[ωB97M-V//ωB97X-D3(BJ)] gas-phase dissociative ionization e⁻ + ZrCl2(OMe) → ZrCl(OMe)⁺ + Cl + 2 e⁻ (remark: not checked against measurements): thermochemical threshold at 0 K = 11.82 eV
[HSE06 on r2SCAN geometries] TaN (P-6m2), vacancy-mediated migration of W, Ta-site substitutional–vacancy pair, vacancy also on the Ta site (remark: not checked against measurements; a hybrid on so coarse a k-mesh is unreliable in a metal; activation energies built on it missed their lab check): energy barrier for migration parallel to [001] = 4.01 eV
[a collision-limit estimate on ωB97M(2)//PBE0-D3(BJ)] the gas-phase reaction WBr4 → WBr3 + Br (remark: not checked against measurements): log₁₀ of the upper-bound high-pressure-limit rate coefficient in s⁻¹ at 200 °C = -17.8, log₁₀ of the upper-bound high-pressure-limit rate coefficient in s⁻¹ at 300 °C = -11.7, log₁₀ of the upper-bound high-pressure-limit rate coefficient in s⁻¹ at 400 °C = -7.4
[r2SCAN+rVV10] lone antimony adatom on suspended monolayer 1H-WS2 with one oxygen dopant replacing an S atom of the upper face, adsorbed from above, 81-atom sheet supercell: E_HOMO vs. vacuum level on the side with the atom = -5.50 eV, lowest unoccupied level relative to vacuum on the atom side = -4.04 eV